First-principles data

Task: estimate the PBE0-D3(BJ) result for the gas-phase reaction TiH4 + NH3 → TiH3(NH2) + H2 (remark: not checked against measurements; the reactants first form a complex; the barrier from the reactants' complex may be much higher).
Answer: enthalpy of activation at 298 K (one step, relative to separated reactants) -45.4 kJ/mol and S(TS) − ΣS(separated reactants) at 298 K and 1 bar, one step -120 J/(mol K)

Q: What does hybrid DFT (HSE06) give for N on O's site next to a vacancy of Al in α-Al2O3 [R-3c] (charge -3, spin 1/2, about C1 symmetry, nucleus: Al with 5 O at 1.85 to 2.00 Å and 1 N at 1.89 Å, 1.89 Å from the atom with the most spin) (remark: the isotropic part lacks core polarization)?
A: The aluminum-27 A-tensor principal value closest to zero is -27.2 MHz, the aluminum-27 A-tensor principal value ranked second by magnitude is -28.9 MHz and the largest-magnitude principal value of the ²⁷Al hyperfine tensor is -29.6 MHz.

Task: estimate the HISS result for a Se substitutional on O in alpha-quartz silicon(IV) oxide [#154] (N↑ − N↓ equivalent to 1 μB at q = +1 and 0 μB at q = 0) (remark: this method missed its lab check).
Answer: (0/1+) defect level above the top of the valence band 2.77 eV and (0/1+) defect level below the bottom of the conduction band 6.21 eV

Q: What does LAK give for TaNiGe [Pnma] (r2SCAN structure, axes b < a < c)?
A: The average Fermi velocity is 3.38 ×10⁵ m/s.

Q: What does LDA on r2SCAN+rVV10 geometries give for a freestanding (010)-oriented ZrO2 thin film 6 cation layers thick, cut from the ferroelectric orthorhombic Pca2_1 phase (top and bottom surfaces each with 3 adsorbed H2O per 27 Å² cell, polar direction c) (remark: not checked against measurements)?
A: The formation energy relative to monoclinic P21/c bulk and gas-phase H2O at 0 K is -244.7 meV per cation and the parent bulk phase energy with the monoclinic (P21/c) bulk set to zero is 40.1 meV per cation.

Q: What does ωB97M-V//r2SCAN+rVV10 give for H2S on GaN(10-10) where each outermost Ga holds one NH2 and each outermost N holds one H (molecular adsorbate, areal density 1.01 nm⁻²) (remark: not checked against measurements)?
A: The E_slab+ads − E_slab − E_ads,free is -0.34 eV.

Task: estimate the RPBE//r2SCAN+rVV10 result for the reaction Ti(hfac)* + Hhfac(g) → Ti(hfac)2* + H* (on O) at a top Ti atom (originally bonded to 5 O) on anatase TiO2(101) without adsorbates (1.55 nm² surface cell) (remark: not checked against measurements; a state may be metastable; crowded by its periodic images).
Answer: reaction energy of the ligand's uptake 1.71 eV

Q: What does scalar-relativistic r2SCAN give for a two-atom system of uncharged S and Sn in free space (head-on approach along the lowest potential curve found, at the stated c.m. energy) (remark: not checked against measurements)?
A: The minimum approach distance at an energy of 1 eV is 1.708 Å, the minimum approach distance at an energy of 3 eV is 1.657 Å, the minimum approach distance at an energy of 10 eV is 1.531 Å, the minimum approach distance at an energy of 30 eV is 1.334 Å, the minimum approach distance at an energy of 100 eV is 1.052 Å and the minimum approach distance at an energy of 300 eV is 0.808 Å.

Task: estimate the CCSD(T)//ωB97X-D3(BJ) result for the gas-phase ion-pair formation e⁻ + GaMeCl2 → GaCl2⁻ + CH3⁺ + e⁻ (remark: not checked against measurements).
Answer: thermodynamic threshold energy at 0 K 9.97 eV

Task: estimate the r2SCAN+rVV10 result for the reaction Cl* + H* → HCl(g) (recombinative desorption) at neighbouring atoms of two dimers in one row (Ge-Cl and Ge-H) on Ge (001) (2x1, otherwise H-covered, dimer partner of first atom: 1 Sb) (no Sb–H bond, A = 2.56 nm²) (remark: not checked against measurements).
Answer: reaction energy ΔE_r to the isolated products 2.33 eV

Task: estimate the TASK on r2SCAN geometries result for Ge (Fd-3m) with Ga on 1.56% of the Ge sites (6.8×10²⁰ cm⁻³) (periodic array of neutral dopants, at the undoped r2SCAN lattice, no spin-orbit coupling, conduction band edge taken at L) (remark: not checked against measurements).
Answer: VBM energy of the doped crystal relative to the pristine VBM, after alignment at the host cores 0.093 eV, retained spectral weight at the valence band maximum (VBM) 98 %, VBM weight on Ga 2.2 %, dopant-induced CB edge shift (host-core reference) 0.065 eV, band-unfolding weight of the CBM state 98 % and Ga contribution to the conduction band minimum 1.0 %

Task: estimate the DFT-PBEsol result for an unsupported (111) film with a thickness of 0.45 nm, made of platinum [#225] (number of atomic layers N = 2) (remark: not checked against measurements).
Answer: energy ΔE above the bulk crystalline phase (T = 0 K) 0.790 eV/atom and excess energy normalized by the nominal surface area at 0 K 1.91 J/m^2

Q: What does DFT (r2SCAN) give for an O vacancy in amorphous In-Zn oxide (In:Zn = 5:1) (174-atom sample no. 7, Fermi level at the conduction band minimum, against ½O2) (remark: a learned potential made the glass; not checked against measurements; corrected for the glass's own relaxation)?
A: The site-minimum formation energy, charge +2 is 0.69 eV.

Q: What does LAK on r2SCAN geometries give for a Ga atom (bonded to 4 O; 3.85 Å from the defect) at an O vacancy (charge +2; the missing O was bonded to 1 In, 1 Ga and 1 Zn; nearest metals Zn at 2.0 Å, In at 2.3 Å, Ga at 2.5 Å, Zn at 3.1 Å and In at 3.3 Å) in amorphous InGaZnO4 (cooled at 270 K/ps) (remark: such values missed their lab check; a learned potential made the glass)?
A: The ⁷¹Ga quadrupole coupling constant (C_Q) is -13.9 MHz.

Task: estimate the hybrid DFT (HSE06) result for Re3B [#63] (structure optimized with r2SCAN, axes chosen so that b > c > a).
Answer: Sharvin conductance per unit area through the (111) plane 0.900 ×10¹⁵ S/m²

Task: estimate the r2SCAN+rVV10 result for antipolar orthorhombic (Pbca) ZrO2 with Ti on 37.5% of the cation sites (stress-free, one quasi-random Zr20Ti12O64 cell).
Answer: average Bader charge of Ti 2.35 e, average Bader charge of Zr 2.68 e and average Bader charge of O -1.28 e

Task: estimate the a collision-limit estimate on CCSD(T)//PBE0-D3(BJ) result for the gas-phase reaction Hf(NMe2)3(OiPr) → Hf(NMe2)2(OiPr) + NMe2 (remark: not checked against measurements).
Answer: log10 of the upper limit to the high-pressure-limit rate constant (s⁻¹) at 200 °C -23.3, log10 of the upper limit to the high-pressure-limit rate constant (s⁻¹) at 300 °C -15.8 and log10 of the upper limit to the high-pressure-limit rate constant (s⁻¹) at 400 °C -10.5

Q: What does optB88-vdW//rev-vdW-DF2 give for the reaction cyclo[C(C(C)(CH3))CHCC(CH2)CHCH]* → cyclo[C(C(C)(CH3))CCC(CH2)CHCH]* + H* on Ru(0001) (remark: the same calculation in rev-vdW-DF2 missed its lab check)?
A: The E_a from the adsorbed reactant is 0.80 eV.

Task: estimate the r2SCAN+rVV10 result for the added Hf atom (originally bonded to 6 F) on (100) surface of HfF4 with one extra HfF4 unit (1.52 nm² surface cell).
Answer: Bader atomic charge of Hf 2.89 e and length of the shortest bond between Hf and a surface atom 2.07 Å

Task: estimate the ωB97M-V without VV10//ωB97X-D3(BJ) result for gaseous Rh(Me-amd)(C2H4)2 (name: (N,N'-dimethylacetamidinato)bis(ethylene)rhodium) (remark: not checked against measurements).
Answer: average static electronic dipole polarizability 22.5 Å3

Task: estimate the r2SCAN+rVV10//rev-vdW-DF2 result for Co(CH3CH(CH3)NCHCNCH(CH3)CH3) on the Si-terminated CoSi2(111) surface (remark: the same calculation in rev-vdW-DF2 missed its lab check).
Answer: formation energy relative to Co(s), CH4(g), NH3(g) and H2(g) 6.36 eV

Q: What does ωB97M-V/SMD//B3LYP-D4 give for the intermediate in the aqueous cleavage of the Si-O bond of Si(CH3)-O at a corner of the cage Si4O6, whose other corners bear H (a cluster model of a low-k organosilicate) by HF2⁻ (3 further explicit waters, etchant at 1 mol/L, associative path; at this point: adduct)?
A: The bond order (Wiberg) of the Si–O linkage to the departing fragment is 0.61, the IAO atomic charge at the Si centre is 1.78 e, the IAO charge on the leaving O is -0.99 e and the Wiberg bond index of the newly formed Si–F bond is 0.45.

Q: What does r2SCAN+rVV10//rev-vdW-DF2 give for bond scission in MoO2(NH3)Cl2* to give MoO2Cl2* and NH3* on a β-Mo2N(001) slab terminated by Mo and N atoms (remark: the same calculation in rev-vdW-DF2 missed its lab check)?
A: The E_a from the adsorbed reactant is 0.98 eV.

Q: What does optB88-vdW//rev-vdW-DF2 give for the reaction CCHCHCC* → CHCHC* + C2* on Al/Sc-terminated Al3Sc(111) (remark: the same calculation in rev-vdW-DF2 missed its lab check; the surface itself rearranges)?
A: The E_a from the adsorbed reactant is 0.87 eV.

Task: estimate the HSE06 (partly with r2SCAN force constants) + T-matrix and Boltzmann transport result for interstitial C in diamond-cubic Ge [Fd-3m] (charge +1, 1 unpaired electron, no free-carrier scattering, 1e20 defects/cm³) (remark: the same calculation in r2SCAN missed its lab check on dopants that give free carriers; leaves out scattering by the defect's spin or reorientation; rough, as its electronic state depends on the k-points).
Answer: phonon heat conductivity at a temperature of 200 K 51.9 W/(m·K), phonon heat conductivity at a temperature of 400 K 29.9 W/(m·K) and phonon heat conductivity at a temperature of 600 K 21.3 W/(m·K)

Q: What does ωB97M-V//ωB97X-D3(BJ) give for gaseous Rh(OH) (name: hydroxorhodium) (remark: the singlet is spin-contaminated, so the true gap is probably about twice this)?
A: The singlet–triplet electronic energy gap (E_S − E_T) is 0.25 eV.

Q: What does r2SCAN+rVV10 give for the reaction HfCl4 → HfCl3* + Cl* at a full inhibitor layer of aniline (bound by aniline + OH* → C6H6N* + H2O; 4.2 per nm²) on a-HfO2 slab with 6.7 surface OH per nm² (1.19 nm² supercell) (remark: an unconfirmed saddle; one patch of a glass that a learned potential made; other bonds change too)?
A: The atoms-in-molecules (AIM) charge of the reacting O atom at the transition state is -1.40 e and the atoms-in-molecules (AIM) charge of the reacting Cl atom at the transition state is -0.70 e.

Task: estimate the rev-vdW-DF2 result for an ordered monolayer of the carboxylic acid C7H6O2 (R-COOH → RCOO* + ½ H2, R = phenyl) on unmodified copper (100) (molecular coverage 3.94 nm⁻², 2 per periodic cell) (remark: this kind of calculation missed its lab check; such changes were mostly too negative).
Answer: change in work function after coating (Δφ) -1.10 eV

Q: What does LAK on r2SCAN geometries give for an O atom (bonded to 3 Ga at 1.86 to 1.89 Å) in In-Ga-O in the amorphous phase (In:Ga at. ratio 1:1) (defect-free, melt-quenched sample 4) (remark: such values missed their lab check; a learned potential made the glass)?
A: The oxygen-17 quadrupolar coupling C_Q is 5.74 MHz.

Q: What does DFT (r2SCAN) give for wz-AlN:Sr,Ti with 4.17% Sr and 4.17% Ti as percentages of all cation sites (stress-free, Al44Sr2Ti2N48 SQS supercell, one configuration, monodomain) (remark: not checked against measurements)?
A: The piezoelectric coefficient e33 is 1.58 C/m², the piezoelectric coefficient e31 is -0.51 C/m², the piezoelectric coefficient e15 is -0.32 C/m² and the e31,f is -1.03 C/m².

Task: estimate the PW6B95-D3(BJ)//ωB97X-D3(BJ) result for the gas-phase ligand exchange Ir(acac)(cod) + AlH3 → IrH(cod) + AlH2(acac) (acac: acetylacetonate, cod: 1,5-cyclooctadiene) (remark: not checked against measurements).
Answer: ΔH of reaction at 298 K -69.9 kJ/mol

Q: What does harmonic transition-state theory on RPBE//rev-vdW-DF2 give for the elementary step OSiO* → SiO* + O* at the Al/Co-terminated (110) surface of CoAl?
A: The log₁₀ of the forward rate constant k_f (s⁻¹) at 200 °C is 5.0, the log₁₀ of the forward rate constant k_f (s⁻¹) at 300 °C is 6.4, the log₁₀ of the forward rate constant k_f (s⁻¹) at 400 °C is 7.3 and the lg(k_rev/s⁻¹) at 300 °C, site-normalised, unit coverages is 10.2.